Computed values

crystal; case; method; remark; minimum recoil energy for ejection [eV]; ratio of threshold recoil energy to frozen-atom removal energy
AlN(10-10) fully terminated with OH on the top Al atoms and H on the top N atoms, one per atom; recoil ejection of Al from the surface, aluminum at a depth of 3.09 Å from the slab's highest atom, attached through 4 Al–N bonds, recoiling perpendicularly outward, 0 K, 0.93 nm² cell; r2SCAN molecular dynamics; "not checked against measurements; it probably has to squeeze past another atom; a weaker kick sends it skimming sideways, and might free it in the end"; 24.6; 1.77